Relaxed structures from a DFT study of the step SnH4(g) → SnH3* + H* (at two bonded surface atoms (bare Si and bare Si)) on otherwise H-covered Si(110)

They can include metastable forms, forms that only their symmetry keeps from distorting, and reference structures, such as a clean host or a free molecule. Many lattices were held, and may come from another functional. Learned potentials proposed many of the starting structures, and made any amorphous part.

A slab (26 H, 60 Si and 1 Sn atoms), relaxed in r2SCAN+rVV10 with the first 24 atoms held:
87
Lattice="11.5311 0 0 0 10.8716 0 0 0 22" pbc="T T F"
H 0 0.499 4.75
H 3.844 0.499 4.75
H 7.687 0.499 4.75
H 1.922 3.578 4.75
H 5.766 3.578 4.75
H 9.609 3.578 4.75
H 0 5.934 4.75
H 3.844 5.934 4.75
H 7.687 5.934 4.75
H 1.922 9.014 4.75
H 5.766 9.014 4.75
H 9.609 9.014 4.75
Si 0 1.359 5.967
Si 3.844 1.359 5.967
Si 7.687 1.359 5.967
Si 1.922 2.718 5.967
Si 5.766 2.718 5.967
Si 9.609 2.718 5.967
Si 0 6.795 5.967
Si 3.844 6.795 5.967
Si 7.687 6.795 5.967
Si 1.922 8.154 5.967
Si 5.766 8.154 5.967
Si 9.609 8.154 5.967
Si 0 -0.001 7.878
Si 3.845 0.001 7.879
Si 7.686 0.001 7.879
Si 1.923 4.077 7.878
Si 5.766 4.075 7.887
Si 9.608 4.077 7.878
Si 0 5.432 7.877
Si 3.845 5.433 7.877
Si 7.686 5.433 7.877
Si 1.923 9.515 7.877
Si 5.765 9.513 7.88
Si 9.608 9.515 7.878
Si -0.001 1.366 9.79
Si 3.847 1.36 9.798
Si 7.684 1.359 9.798
Si 1.924 2.718 9.796
Si 5.765 2.724 9.818
Si 9.606 2.718 9.795
Si 0 6.791 9.793
Si 3.843 6.793 9.792
Si 7.688 6.794 9.792
Si 5.765 8.15 9.797
Si 9.612 8.15 9.791
Si 1.92 8.15 9.791
Si -0.001 0.011 11.705
Si 1.922 4.075 11.715
Si 5.766 4.092 11.747
Si 9.61 4.075 11.715
Si 0 5.435 11.714
Si 3.838 5.441 11.714
Si 7.693 5.441 11.714
Si 1.915 9.52 11.7
Si 5.765 9.498 11.723
Si 9.616 9.517 11.701
Si 3.844 10.861 11.708
Si 7.687 10.859 11.707
Si 0.001 1.369 13.622
Si 3.851 1.359 13.611
Si 7.682 1.358 13.608
Si 1.929 2.704 13.622
Si 9.604 2.704 13.621
Si -0.001 6.81 13.618
Si 3.819 6.815 13.614
Si 7.707 6.813 13.617
Si 5.764 8.128 13.64
Si 1.91 8.165 13.609
Si 9.618 8.162 13.612
Si 5.767 2.711 13.653
H 0 0.49 14.83
H 3.855 0.496 14.831
H 7.677 0.496 14.83
H 1.938 3.577 14.836
H 9.596 3.578 14.833
H 0.001 5.945 14.837
H 3.753 5.937 14.819
H 7.768 5.934 14.822
H 1.911 9.036 14.824
H 5.764 9.006 14.849
H 9.618 9.034 14.826
Sn 5.805 3.7 16.048
H 5.702 5.394 16.227
H 7.261 3.176 16.788
H 4.492 2.994 16.898

A slab (26 H, 60 Si and 1 Sn atoms), relaxed in rev-vdW-DF2 with the first 24 atoms held:
87
Lattice="11.5311 0 0 0 10.8716 0 0 0 22" pbc="T T F"
H 0 0.499 4.75
H 3.844 0.499 4.75
H 7.687 0.499 4.75
H 1.922 3.578 4.75
H 5.766 3.578 4.75
H 9.609 3.578 4.75
H 0 5.934 4.75
H 3.844 5.934 4.75
H 7.687 5.934 4.75
H 1.922 9.014 4.75
H 5.766 9.014 4.75
H 9.609 9.014 4.75
Si 0 1.359 5.967
Si 3.844 1.359 5.967
Si 7.687 1.359 5.967
Si 1.922 2.718 5.967
Si 5.766 2.718 5.967
Si 9.609 2.718 5.967
Si 0 6.795 5.967
Si 3.844 6.795 5.967
Si 7.687 6.795 5.967
Si 1.922 8.154 5.967
Si 5.766 8.154 5.967
Si 9.609 8.154 5.967
Si 0 0.002 7.89
Si 3.846 0.004 7.892
Si 7.685 0.004 7.891
Si 1.923 4.074 7.89
Si 5.765 4.072 7.899
Si 9.607 4.075 7.89
Si 0 5.434 7.889
Si 3.844 5.436 7.889
Si 7.686 5.436 7.889
Si 1.922 9.512 7.89
Si 5.765 9.51 7.893
Si 9.608 9.512 7.89
Si -0.001 1.365 9.812
Si 3.847 1.358 9.821
Si 7.683 1.358 9.821
Si 1.924 2.721 9.82
Si 5.765 2.727 9.843
Si 9.606 2.721 9.819
Si 0 6.788 9.816
Si 3.843 6.791 9.815
Si 7.688 6.791 9.815
Si 1.919 8.152 9.814
Si 5.765 8.151 9.82
Si 9.612 8.151 9.814
Si -0.001 0.016 11.74
Si 3.837 5.445 11.75
Si 1.913 9.516 11.734
Si 9.617 9.514 11.735
Si 3.844 10.864 11.741
Si 7.688 10.861 11.739
Si 1.921 4.072 11.752
Si 5.766 4.089 11.783
Si 9.61 4.072 11.751
Si 0 5.439 11.75
Si 7.694 5.445 11.75
Si 5.765 9.495 11.756
Si 7.683 1.35 13.656
Si 0.001 1.365 13.674
Si 3.851 1.352 13.66
Si 1.929 2.708 13.675
Si 5.768 2.71 13.702
Si 9.603 2.707 13.673
Si -0.001 6.807 13.671
Si 3.818 6.814 13.666
Si 7.708 6.813 13.667
Si 5.763 8.136 13.692
Si 1.909 8.172 13.662
Si 9.619 8.169 13.664
H 0 0.466 14.885
H 3.855 0.47 14.883
H 7.678 0.47 14.881
H 1.939 3.599 14.892
H 9.595 3.599 14.889
H 0.001 5.923 14.893
H 3.752 5.92 14.874
H 7.77 5.917 14.876
H 5.764 9.033 14.903
H 1.911 9.062 14.878
H 9.618 9.061 14.88
Sn 5.811 3.7 16.11
H 5.707 5.406 16.294
H 7.277 3.166 16.854
H 4.484 2.988 16.96

A slab (26 H, 60 Si and 1 Sn atoms), relaxed in PBEsol with the first 24 atoms held:
87
Lattice="11.5311 0 0 0 10.8716 0 0 0 22" pbc="T T F"
H 0 0.499 4.75
H 3.844 0.499 4.75
H 7.687 0.499 4.75
H 1.922 3.578 4.75
H 5.766 3.578 4.75
H 9.609 3.578 4.75
H 0 5.934 4.75
H 3.844 5.934 4.75
H 7.687 5.934 4.75
H 1.922 9.014 4.75
H 5.766 9.014 4.75
H 9.609 9.014 4.75
Si 0 1.359 5.967
Si 3.844 1.359 5.967
Si 7.687 1.359 5.967
Si 1.922 2.718 5.967
Si 5.766 2.718 5.967
Si 9.609 2.718 5.967
Si 0 6.795 5.967
Si 3.844 6.795 5.967
Si 7.687 6.795 5.967
Si 1.922 8.154 5.967
Si 5.766 8.154 5.967
Si 9.609 8.154 5.967
Si 0 -0.001 7.878
Si 3.846 0.001 7.879
Si 7.686 0.001 7.879
Si 1.923 4.077 7.878
Si 5.766 4.074 7.887
Si 9.608 4.077 7.878
Si 0 5.432 7.876
Si 3.845 5.433 7.877
Si 7.686 5.433 7.877
Si 1.923 9.514 7.878
Si 5.766 9.512 7.88
Si 9.608 9.514 7.878
Si -0.001 1.366 9.79
Si 3.847 1.359 9.798
Si 7.684 1.359 9.798
Si 1.924 2.718 9.796
Si 5.765 2.724 9.819
Si 9.606 2.718 9.795
Si 0 6.79 9.792
Si 3.844 6.793 9.792
Si 7.687 6.793 9.793
Si 1.92 8.15 9.791
Si 5.765 8.149 9.796
Si 9.612 8.149 9.791
Si -0.001 0.01 11.706
Si 1.922 4.075 11.715
Si 5.766 4.091 11.748
Si 9.61 4.075 11.715
Si 0 5.435 11.714
Si 3.838 5.441 11.715
Si 7.693 5.441 11.715
Si 1.915 9.518 11.701
Si 5.765 9.498 11.72
Si 9.616 9.515 11.702
Si 3.844 10.861 11.708
Si 7.688 10.859 11.706
Si 0 1.369 13.622
Si 3.851 1.359 13.611
Si 7.681 1.357 13.608
Si 1.929 2.703 13.622
Si 9.603 2.703 13.621
Si 0 6.808 13.619
Si 3.822 6.815 13.617
Si 7.704 6.813 13.619
Si 5.764 8.131 13.637
Si 1.91 8.163 13.612
Si 9.618 8.159 13.614
Si 5.766 2.71 13.654
H 0 0.481 14.841
H 3.853 0.488 14.843
H 7.679 0.488 14.841
H 1.938 3.584 14.847
H 9.593 3.584 14.846
H 0.002 5.934 14.848
H 3.769 5.931 14.836
H 7.751 5.926 14.838
H 1.911 9.044 14.836
H 9.619 9.041 14.838
H 5.765 9.019 14.856
Sn 5.803 3.703 16.04
H 5.695 5.405 16.195
H 7.266 3.187 16.781
H 4.489 2.997 16.897
